DFT results

orthorhombic Ga3AlN2As2 (Cmm2) by PET-MAD-S 1.6 (machine-learned potential) -> average volume per atom 16.3 A^3/atom
monoclinic HfZrO4 (Pc) by GGA-PBEsol -> density 8.057 g/cc, mean NN distance 2.074 Å, unit-cell edge length a 5.105 Å, unit-cell edge length b 5.186 Å, cell parameter along the c axis 5.270 Å, conventional unit-cell parameter β 99.60 °
tetragonal CdMg4O5 (I-4m2), +0.8% biaxial strain in the (001) plane by PET-OMat-S (machine-learned potential) -> strain energy Es 0.517 meV atom⁻¹, mean biaxial stress (tension positive) 0.777 GPa
cubic Ta2MoOs (Fm-3m), +3% biaxial strain in the (001) plane by GGA-PBE (remark: without LO-TO splitting) -> highest phonon wavenumber at q = 0 (without LO–TO splitting) 225 1/cm
orthorhombic WTiO4 (Pmn21) by MACE-MPA-0 (machine-learned potential) (remark: doubtful: it relaxed to a cell whose proportions differ from the given one's by over 8%) -> average volume per atom 11.6 A^3/atom
cubic Rb2InCuCl6 (Fm-3m), +2.4% biaxial strain in the (001) plane, other dimensions held by r²SCAN -> mean NN distance 2.710 Å, shortest bond length from Cu to its first coordination sphere 2.400 Å, longest center-to-vertex distance in the Cu coordination polyhedron 2.635 Å
orthorhombic GaB7N4P4 (Pmm2), at 3 GPa by PBE+D3(BJ) -> average volume per atom 11.5 A^3/atom
TlGeI3 (Cmcm) by PET-MAD-S 1.6 (machine-learned potential) -> bulk modulus 19 GPa
tetragonal CdAs2 (I4122) by GGA-PBEsol (remark: doubtful: the gap is so narrow that the bands may be inverted) -> electron band mass 0.20 m_e; vs expt.: electron mass 0.2 m_e
Ge5SiN8 (R-3m) by r2SCAN+rVV10 -> hole effective mass (harmonic mean over directions) 0.764 m_e
cubic ZrO2 (Fm-3m) by SCAN -> calculated band gap Eg 3.96 eV; vs expt.: band gap 5.8 eV (cubic fluorite, indirect)
Ba2OsAlS6 (Fm-3m) by TPSS -> heat of formation -1.01 eV per atom
trigonal LiIn2 (P-3m1) by PET-OMAD-S (machine-learned potential) -> average volume per atom 22.1 A^3/atom
monoclinic In3AlN4 (C2/m), +1% uniaxial strain along [001] by GGA-PBEsol -> strain energy Es 0.730 meV atom⁻¹, longitudinal stress in uniaxial tension (+) or compression (−) 2.107 GPa
VO2(R), -1.2% uniaxial strain along [001] by GGA-PBE -> average DOS within approximately ±0.2 eV of the Fermi level 0.507 states/eV per atom, DOS spin polarization near EF 92.13 %, largest atomic spin magnetic moment 1.043 Bohr magnetons, strain energy Es 1.767 meV atom⁻¹, longitudinal stress in uniaxial tension (+) or compression (−) -4.476 GPa
trigonal Zn2SSe (P3m1), -4.5% biaxial strain in the (0001) plane, other dimensions held by MACE-MPA-0 (machine-learned potential) -> strain energy Es 47.28 meV atom⁻¹, mean biaxial stress (tension positive) -8.458 GPa